crystal & space group & case & theory & result \\
\hline
MgPd2 & Pnma, #62 & geometry optimized at the r²SCAN level, axis convention b < a < c & DFT-PBEsol & ballistic conductance per area (across the (001) plane) 0.426 ×10¹⁵ S/m²; ballistic conductance per area (across the (100) plane) 0.460 ×10¹⁵ S/m²; ballistic conductance per area (across the (010) plane) 0.288 ×10¹⁵ S/m²; ballistic conductance per area (across the (110) plane) 0.370 ×10¹⁵ S/m²; ballistic conductance per area (across the (101) plane) 0.464 ×10¹⁵ S/m²; ballistic conductance per area (across the (011) plane) 0.326 ×10¹⁵ S/m² \\
Li2RhIn & F-43m, #216 & after r2SCAN structural relaxation & DFT-r2SCAN & ballistic conductance per area (across the (001) plane) 0.726 ×10¹⁵ S/m²; ballistic conductance per area (across the (110) plane) 0.683 ×10¹⁵ S/m²; ballistic conductance per area (across the (111) plane) 0.687 ×10¹⁵ S/m² \\
Rh2Si & Pnma, #62 & geometry optimized at the r²SCAN level, axis convention b < a < c & DFT-HSE06 & ballistic conductance per area (across the (001) plane) 0.512 ×10¹⁵ S/m²; ballistic conductance per area (across the (100) plane) 0.428 ×10¹⁵ S/m²; ballistic conductance per area (across the (010) plane) 0.430 ×10¹⁵ S/m²; ballistic conductance per area (across the (110) plane) 0.437 ×10¹⁵ S/m²; ballistic conductance per area (across the (101) plane) 0.466 ×10¹⁵ S/m²; ballistic conductance per area (across the (011) plane) 0.465 ×10¹⁵ S/m² \\
alpha-ZrSi & Pnma & r2SCAN structure, axes b < c < a & r²SCAN + SOC & ballistic conductance per area (across the (001) plane) 0.220 ×10¹⁵ S/m²; ballistic conductance per area (across the (100) plane) 0.236 ×10¹⁵ S/m²; ballistic conductance per area (across the (010) plane) 0.241 ×10¹⁵ S/m²; ballistic conductance per area (across the (110) plane) 0.237 ×10¹⁵ S/m²; ballistic conductance per area (across the (101) plane) 0.233 ×10¹⁵ S/m²; ballistic conductance per area (across the (011) plane) 0.239 ×10¹⁵ S/m² \\
MoGe2 & Pnma, #62 & geometry optimized at the r²SCAN level, axis convention b < a < c & DFT-r2SCAN & ballistic conductance per area (across the (111) plane) 0.0792 ×10¹⁵ S/m² \\
YIrSn & Pnma, #62 & geometry optimized at the r²SCAN level, axis convention b < a < c & DFT-HSE06 & ballistic conductance per area (across the (001) plane) 0.274 ×10¹⁵ S/m²; ballistic conductance per area (across the (100) plane) 0.476 ×10¹⁵ S/m²; ballistic conductance per area (across the (010) plane) 0.423 ×10¹⁵ S/m²; ballistic conductance per area (across the (110) plane) 0.467 ×10¹⁵ S/m²; ballistic conductance per area (across the (101) plane) 0.437 ×10¹⁵ S/m²; ballistic conductance per area (across the (011) plane) 0.396 ×10¹⁵ S/m² \\
CaIr3Si7 & R-3c, #167 & after r2SCAN structural relaxation & r²SCAN + SOC & ballistic conductance per area (across the (0001) plane) 0.162 ×10¹⁵ S/m²; ballistic conductance per area (across the (10-10) plane) 0.237 ×10¹⁵ S/m²; ballistic conductance per area (across the (11-20) plane) 0.240 ×10¹⁵ S/m²; ballistic conductance per area (across the (10-11) plane) 0.228 ×10¹⁵ S/m² \\
rock salt NbC & Fm-3m, #225 & after r2SCAN structural relaxation & DFT-HSE06 & ballistic conductance per area (across the (001) plane) 0.915 ×10¹⁵ S/m²; ballistic conductance per area (across the (110) plane) 1.05 ×10¹⁵ S/m²; ballistic conductance per area (across the (111) plane) 1.10 ×10¹⁵ S/m² \\